Formula, Case, Theory, Remark, Calculated mean energy of the lowest Sn p level in the gap (above the valence band edge) [eV], Calculated bottom of the lowest Sn p level in the gap (above the valence band edge) [eV], Calculated top of the lowest Sn p level in the gap (above the valence band edge) [eV], Filling of the lowest Sn p level in the gap [%], Share on Sn of the lowest Sn p level in the gap [%]
4H-SiC (P63mc) doped with tin to 3.0×10²¹ cm⁻³ (6.25% of the carbon sites), "periodic array of neutral dopants, site beside 4 Si (hexagonal), at the undoped r2SCAN lattice, site symmetry 3m, no spin-orbit coupling", DFT (r2SCAN), "not checked against measurements; another form is close in energy, and other methods may prefer it; the doped cell is a semimetal", 1.35, 0.72, 2.01, 100, 36